Formula & Space group & System & Theory & Remark & Result \\
\hline
NH$_2$O⁻-induced splitting of SiH$_2$(GeH$_3$)-GeH$_3$ (SiGe model cluster) at its Si–Ge bond under aqueous conditions & - & with 3 extra explicit water molecules and 1 M etchant, via an associative route & ωB97M-V/SMD//B3LYP-D4 & this method missed its lab check; no saddle was found, so a constrained structure stands in for it; in ωB97M-V/SMD it lies below a neighboring minimum, so is no barrier from that side & Gibbs energy of the second transition state relative to the separated reactants (Si-Ge breaks, 25 °C) 8.4 kJ/mol \\
ordered Hf$_{0.5}$Zr$_{0.5}$O$_2$ & P-1 & Er$_\text{Zr}$, alloy with ordered site occupancies & r2SCAN meta-GGA & this charge state isn't settled & distance from the Er atom to its nearest neighbour, O (charge +3) 2.13 Å; displacement of the Er atom from the lattice site (charge +3) 0.21 Å \\
MoSi$_2$ & I4/mmm & S diffusing interstitially & RPBE on rescaled r²SCAN geometries & not checked against measurements & migration barrier for diffusion within the (001) plane (without zero-point energy) 0.92 eV; migration barrier for diffusion within the (001) plane (with zero-point energy from r2SCAN) 0.91 eV \\
cyclo[C(CH$_3$)CH$_2$CH$_2$CH$_2$CH$_2$]* → cyclo[C(CH$_3$)CH$_2$CH$_2$CH$_2$CH]* + H* on the Si-terminated HfSi(210) surface (b < c < a setting) & - & - & rev-vdW-DF2 & - & C-H distance in the transition state (breaking bond) 1.57 Å; magnitude of the transition state's imaginary frequency (rigid slab) 819 cm-1; net Bader charge on the adsorbate in the transition state -0.54 e; zero-point correction to the forward barrier -0.14 eV \\
beta-Ga2O3 & C2/m & Ca on Ga's site next to Si on Ga's site, charge 0, at a 6-fold site of Ga and a 4-fold site of Ga, C1 symmetry, local vibrational mode: the 2nd highest of 4 & HSE06 at r²SCAN's lattice & its lab check passed, but had no case like this & harmonic wavenumber 906 cm-1 \\
C-type O$_3$Y$_2$ & - & nearest-neighbor Ca$_\text{Y}$–Hf$_\text{Y}$ pair, charge -1, spin 1/2, on the Y site with 6 O at a mean 2.28 Å and the Y site with 6 O at a mean 2.28 Å, about C1 symmetry, nucleus: O with 4 Y at 2.21 to 2.28 Å, 4.16 Å from the atom with the most spin & HSE06 hybrid DFT & - & net p spin on the atom (in its PAW sphere) 0.012 electrons \\
ordered Mg$_{0.125}$Zn$_{0.875}$Se & F-43m & Sn$_\text{Mg}$, alloy with ordered site occupancies & r²SCAN with HSE06 band edges & a further charge may be stable & highest stable charge 2 e; lowest stable charge 0.00 e \\
wurtzite BeO & - & H$_\text{i}$, net magnetization 0 μB (q = +1), 1 μB (q = 0), metastable geometry for q = 0 & HISS & one charge is never the lowest (negative U) & mass-weighted displacement ΔQ between the charge states (+1/0) 2.00 amu^½ Å; largest displacement of an atom between the charge states (+1/0) 0.40 Å \\